1. FeSi-type RuSi (space group P2₁3), C dopant on a Si site (CSi): DD-RSH-CAM d_NN(C–Ru) at q = 0 2.10 Å, C dopant offset from the lattice site at q = 0 0.27 Å